Calculated properties

[HSE06 hybrid DFT] uranyl(VI) iodate (UO2(IO3)2) [P21/c]: theoretical minimum direct band gap = 4.27 eV, theoretical energy gap including spin-orbit interaction = 3.89 eV, theoretical SOC-corrected minimum direct gap = 3.98 eV
[HSE06 hybrid DFT] Li3Ni4FeO8 [P-1]: theoretical minimum direct band gap = 2.19 eV
[r2SCAN meta-GGA] Y2BiPaO8 [P2/m]: theoretical minimum direct band gap = 1.23 eV, theoretical energy gap including spin-orbit interaction = 0.88 eV
[r2SCAN meta-GGA] AgBiGe2O6 [C2/c]: theoretical minimum direct band gap = 2.94 eV, theoretical energy gap including spin-orbit interaction = 2.49 eV
[r²SCAN+rVV10] NaTc2Br8 [P-1]: theoretical minimum direct band gap = 0.68 eV
[r²SCAN+rVV10] GeSb2Te4 [Pbam]: theoretical minimum direct band gap = 0.30 eV, theoretical energy gap including spin-orbit interaction = 0.17 eV
[HSE06 hybrid DFT] AgPbF4 [I4/mcm]: theoretical minimum direct band gap = 2.16 eV, theoretical energy gap including spin-orbit interaction = 2.03 eV
[HSE06 hybrid DFT] CsSbTeO6 [Imma]: theoretical minimum direct band gap = 3.00 eV, theoretical energy gap including spin-orbit interaction = 2.63 eV, theoretical SOC-corrected minimum direct gap = 3.00 eV